Computed values

* ThK5F9 (Cmc21): r²SCAN mean electron effective mass 0.61 electron masses
* ZrHg3S2Cl6 (P-3m1): r²SCAN+rVV10 mean electron effective mass 1.20 electron masses
* NiAg4F6 (P4/mnc): r²SCAN+U mean electron effective mass 0.47 electron masses
* PaRbSe2S (P4/mmm): r²SCAN+rVV10 mean electron effective mass 4.60 electron masses
* BeCsPO4 (Pnma): r²SCAN mean electron effective mass 0.50 electron masses
* LiNbO3-type ZnSnO3 (R3c): r²SCAN mean electron effective mass 0.23 electron masses
* MoO5P (P4/n): HSE mean electron effective mass 2.10 electron masses
* AgBrCl2 (R-3m): r²SCAN+rVV10 mean electron effective mass 0.44 electron masses